Calculated properties

r2SCAN meta-GGA predicts that KPtSb in P6_3/mmc, #194 has a cell volume per atom of 30.2 A^3/atom. GGA-PBE gives Yb3S2F4 in I4/mmm, #139 a net magnetic moment μ of 0.19 μB per atom. r2SCAN meta-GGA gives Pt5ZnP in P4/mmm, #123 a density ρ of 16.96 g/cm3, an E_hull (compound itself excluded from the hull) of -44 meV/atom, a cohesive energy of 5.22 eV atom⁻¹ and a DOS at the Fermi level of 0.40 per eV per atom. r2SCAN+rVV10 gives Ag2SrSiS4 in I222, #23 a net magnetic moment μ of 0.00 μB per atom. r2SCAN meta-GGA predicts that NiFeVO4 in Imma, #74 has a cell volume per atom of 10.2 A^3/atom. GGA-PBE predicts that Fe4Co3Ga in R-3m, #166 has a net magnetic moment μ of 1.80 μB per atom. r2SCAN meta-GGA predicts that Cu2MgTiO4 in P2/m, #10 (non-spin-polarized) has a calculated band gap of 1.03 eV. HSE06 hybrid DFT predicts that Bi2O3 in P-42_1c, #114 has a calculated smallest direct gap of 2.68 eV. Measurements on it find a band gap of 2.58 eV (β, tetragonal). r2SCAN meta-GGA predicts that ilmenite-type CaPbO3 has a calculated smallest direct gap of 2.21 eV. r2SCAN+U predicts that CsYFe2O8 in P-3m1, #164 has a heat of formation of -1.52 eV atom⁻¹. r2SCAN+rVV10 gives KYCd2Te4 in P-3m1, #164 a cell volume per atom of 35.0 A^3/atom. r2SCAN meta-GGA gives YRe4B4 in P4_2/nmc, #137 a net magnetic moment μ of 0.00 μB per atom.